Calculated properties

Compound  Space group  System  Theory  Result  lab value
rock-salt rhodium monohydride  -  spin polarization neglected  DFT (PBE)  mean atomic volume 8.2 Å^3/atom  -
LuZrFe₄  No. 216  -  r2SCAN meta-GGA  crystal density 8.90 g/cm3; signed distance to the hull of all other phases (positive above) -11 meV atom⁻¹; cohesion energy 4.94 eV atom⁻¹; electronic DOS g(E_F) 0.32 per eV per atom  -
zirconium diiodide  No. 164  -  r2SCAN+D3  formation energy per atom -0.88 eV atom⁻¹  ZrI2 (phase not stated): formation enthalpy -259 kJ/mol (298 K)
MnO  F-43m  transition: Néel  r2SCAN+U fit to orders  Weiss temperature θ from a fit to spin-configuration energies -1130 K; width of the magnon spectrum from mapping the energies of magnetic orders onto a spin model 54 meV  MnO (fcc, Fm-3m): Curie-Weiss temperature -610 K
LiNi₂MnO₄  No. 140  -  r2SCAN+U  crystal density 5.69 g/cm3; signed distance to the hull of all other phases (positive above) 70 meV atom⁻¹; electronic DOS g(E_F) 0.09 per eV per atom  -
PbFe₂V₂O₈F₂  No. 12  -  r2SCAN+U  magnetic moment 0.00 Bohr magnetons per atom  -
Li₂CoInO₄  No. 12  -  HSE06 hybrid DFT  magnetic moment 0.00 Bohr magnetons per atom  -
Be3As2  P-4m2  -  DFT (PBE)  crystal density 3.97 g/cm3; cohesion energy 3.51 eV atom⁻¹  -